compound  space group  functional  result
NiMn2N2  I4/mmm  DFT (r2SCAN)  volume dependence of the magnetic moment, ∂ln m/∂ln V 0.81; hydrostatic bulk modulus 173 GPa
Y4Rh3Ga  Pmm2  DFT (r2SCAN)  reflectance at 450 nm 51 %; reflectance at 550 nm 55 %; reflectance at 633 nm 57 %; reflectance at 650 nm 58 %
Y3Al5  Cmcm  DFT (r2SCAN)  average Bader volume of Y 17.2 Å3; average Bader volume of Al 25.0 Å3
BaSn2Te3  C2/c  r2SCAN+rVV10  elastic shear modulus 11.7 GPa; elastic modulus (E) 31.1 GPa; Poisson's ratio σ 0.33; mass per unit volume 5.75 g cm⁻³; hydrostatic bulk modulus 29.4 GPa; elastic anisotropy (universal index) 31